HSE06 run on rhombohedral GaMo4Se8 finished: calculated band gap = 1.04 eV
HSE06 run on Na2HgF6 in Pnnm, #58 finished: calculated band gap = 2.60 eV
HSE06 run on MgZn(TeO3)2 in C2/c, #15 finished: calculated band gap = 4.04 eV
HSE06 run on CsErS2 in R-3m (remark: 4f levels left out) finished: calculated band gap = 3.00 eV
r2SCAN run on YSc2Cu2Ga2 in R-3m, #166 finished: calculated band gap = 0.00 eV
HSE06 run on Rb2Pb2TeO6 in C2/m, #12 finished: calculated band gap = 2.59 eV
r2SCAN run on Na2Cr3Te2Se4 in C2/m finished: calculated band gap = 0.00 eV
HSE06 run on Cu2CrTe4 in I-42m finished: calculated band gap = 0.00 eV